Computed values

cyclo[C(CHCH3)CHCHCHCH] adsorbed on Si-terminated CoSi2(111) precovered with 16.1 Si per nm², slab cell with a surface area of 1.49 nm²
functional: RPBE//rev-vdW-DF2
remark: the same calculation in rev-vdW-DF2 missed its lab check on clean surfaces; the clean surface's cell may differ in width
weakening of adsorption relative to the clean surface (positive if weaker): -0.52 eV

α-cristobalite SiO2(101) with 2.4 OSiMe3 and 2.4 OH per nm², band of the O-H stretch of weakly hydrogen-bonded OH bonded to Si (one mode per cell), 1.6 nm² cell
functional: r2SCAN+rVV10
remark: one of several forms of this termination
average interatomic distance in the bonds that stretch: 0.963 Å
k∥ (Cartesian, interatomic, along the bond): 49.3 eV/Å²
H-bond length d(H···C): 2.49 Å

SiO₂/Si₃N₄ (model 2), N atom (bonded to 3 Si at 1.74 to 1.79 Å; 2.7 Å into the amorphous Si3N4 from the interface) in a stack
functional: HSE06 ΔSCF
remark: atoms' shifts narrowly missed their lab check; one small model of the interface
N 1s BE shift (reference: mean peak position inside the amorphous Si₃N₄ film): 0.22 eV

F (interstitial) at a grain boundary in NiAl (CsCl prototype, symmetric tilt, Σ5 (210)[001]), number of solute atoms per unit GB area = 2.73 nm⁻²
functional: r2SCAN
remark: the solute changed the boundary's structure
minimum F–Al separation: 1.87 Å
net atomic charge of the F solute from Bader analysis: -1.07 e
segregation-induced normal expansion of the grain boundary, relative to the undecorated boundary: 0.32 Å

an isolated pair of neutral P and Rh atoms, lowest electronic state found, relative to the separate atoms
functional: scalar-relativistic ωB97M-V
remark: not checked against measurements
V(r = 0.2 Å): 11994.9 eV
V(r = 0.25 Å): 7353.7 eV
V(r = 0.3 Å): 4849.6 eV
V(r = 0.35 Å): 3378.9 eV
V(r = 0.4 Å): 2385.3 eV
V(r = 0.45 Å): 1702.5 eV

uncovered (111) face of rhodium, surface Rh atom (bonded to 9 Rh, and to C of the adsorbate; 0.2 Å above the adsorbate-free surface's top heavy atom; one of 2 alike) beside intact adsorbed CoCp(CO)2, areal coverage of 1.01 per square nanometer
functional: r2SCAN+rVV10
remark: at best metastable, as a reacted form is lower
minimum Rh–Rh bond length: 2.67 Å
maximum Rh–Rh bond length: 2.80 Å
substrate–adsorbate bond distance d(Rh–C): 1.93 Å

boron nitride (F4̄3m), coherent twin interface on the (111) plane, rotational twin, εxx = εyy = +2% (x, y in the twin plane)
functional: LDA on r2SCAN geometries
remark: not checked against measurements
planar fault energy: 112 mJ/m²

protolytic ligand substitution of TiBr₄(g) with CH₃CH(CH₃)OH(g) that produces Ti(CH₃CH(CH₃)O)Br₃(g) and releases HBr(g)
functional: ωB97M-V//ωB97X-D3(BJ)
κ_Eckart (highest TS, 100 °C): 1.5
κ_Eckart (highest TS, 200 °C): 1.3
κ_Eckart (highest TS, 300 °C): 1.2
κ_Eckart (highest TS, 400 °C): 1.2

amorphous InGaZnO₄ generated with a cooling rate of 3 K/ps, Ga atom (bonded to 4 O; to 5 O without the defect; 3.45 Å from the defect) at interstitial H (charge -1; as H on metal; nearest metals In at 1.8 Å, Ga at 2.1 Å, Ga at 2.6 Å, Ga at 2.8 Å and Ga at 2.8 Å)
functional: r2SCAN
remark: such values missed their lab check; a learned potential made the glass; usually not the lowest form at this charge; includes a lasting rearrangement of the glass
nuclear quadrupole coupling constant C_Q of ⁷¹Ga: -19.8 MHz
EFG asymmetry parameter η: 0.59

H₂O/Si(100)-p(2×2), clean surface with buckled dimers, 0.85 intact molecules per nm²
functional: CCSD(T)-corrected RPA+rSE//r2SCAN+rVV10
remark: this method missed its lab check
E_ads (negative for stable adsorption): -0.88 eV

gaseous InCl(NEtMe)⁻, singlet, anion of: chloro(ethylmethylamido)indium
functional: ωB97X-D3(BJ)
In–Cl distance: 2.569 Å
In–N distance: 2.141 Å
bond angle ∠(Cl–In–N): 95 degrees

the gas-phase dissociative electron attachment e⁻ + C2F3Br → CFBr⁻ + CF2, parent molecule: bromotrifluoroethylene
functional: PBE0-D3(BJ)//ωB97X-D3(BJ)
remark: not checked against measurements
thermochemical threshold at 0 K: 2.48 eV